## interstitial indium near the interface between amorphous HfO₂ and the underlying amorphous InGaZn₄O₇, 0.4 Å into the amorphous HfO2 from interface 1, bonded to 4 O at charge +3, bonded to 3 O at charge +1, Fermi level at the VBM of amorphous InGaZn4O7, against tetragonal In
HSE06 results
remark: one site in one model; includes a wider rearrangement of the stack; the defect moves or rebonds away from this site; not converged with the cell's size; a hybrid's energy for a metal is a doubtful reference; not checked against measurements
ΔEf, charge state +2: -2.89 eV
ΔEf, charge state +1: -0.37 eV

## diffusion of the pair of substitutional Cu and a vacancy on Si sites along the coincidence interface of tetragonal WSi2(110) with Ti-terminated TiN(111), matched at 4:9 surface cells, rotated by 0.2°, TiN strained by 1.2% and 0.4%
RPBE results
remark: the same calculation in r2SCAN missed its lab check; an idealized interface
migration activation energy Ea,m parallel to [1̄11]: 1.68 eV
migration barrier in the plane, perpendicular to [1̄11]: 1.68 eV
minimum migration barrier over directions, relative to the bulk value: 1.13 eV
migration barrier in the easiest direction minus the bulk's, plus the segregation energy: 0.66 eV

## breakdown of SiH₃N(CH₃)₂ already adsorbed on molybdenum (111) into N(CH₃)₂* and SiH₃*
RPBE//rev-vdW-DF2 results
remark: not checked against measurements
reaction energy with each species adsorbed separately: -1.24 eV

## Pb monomer on W(100)
r2SCAN+rVV10 results
remark: the slab's magnetism may be an artefact
distance to the closest W atom at the energetically most favorable site: 2.90 angstrom
vertical adatom height in the most favourable adsorption site, referenced to the clean surface's outermost atom: 1.72 angstrom
Bader charge at the most stable site: -0.36 e
adatom local spin magnetic moment, magnitude, by Hirshfeld analysis at the energetically most favorable site: 0.00 μ_B